Simulation summary

- CoMgTe3 (P-3): r²SCAN+rVV10 theoretical density 5.73 g cm⁻³, energy relative to competing phases 84 meV/atom, energy of cohesion 3.31 eV/atom, density of states at the Fermi level 0.36 per eV per atom
- SrIn2GeO6 (Fdd2): r²SCAN theoretical density 5.96 g cm⁻³, energy relative to competing phases 48 meV/atom, energy of cohesion 4.91 eV/atom
- Mn2VTi3C (P4/mmm): r²SCAN theoretical density 5.53 g cm⁻³, energy relative to competing phases 61 meV/atom, energy of cohesion 5.05 eV/atom, density of states at the Fermi level 0.58 per eV per atom
- TaVWCrAgAl (P4mm): r²SCAN theoretical density 10.66 g cm⁻³, energy relative to competing phases 123 meV/atom, energy of cohesion 5.13 eV/atom, density of states at the Fermi level 0.53 per eV per atom
- GaCuSi2 (C2/m): r²SCAN theoretical density 4.53 g cm⁻³, energy relative to competing phases 63 meV/atom, energy of cohesion 4.01 eV/atom, density of states at the Fermi level 0.17 per eV per atom
- MnZn3PrN4 (P2_1/m): r²SCAN theoretical density 6.67 g cm⁻³, energy relative to competing phases 31 meV/atom, density of states at the Fermi level 0.09 per eV per atom
- Cs26Al2P6Te7 (P-3): r²SCAN theoretical density 3.90 g cm⁻³, energy relative to competing phases 23 meV/atom, energy of cohesion 2.35 eV/atom
- CuBa4N3 (P2/m): r²SCAN+rVV10 theoretical density 5.12 g cm⁻³, energy relative to competing phases 48 meV/atom, energy of cohesion 4.00 eV/atom, density of states at the Fermi level 0.20 per eV per atom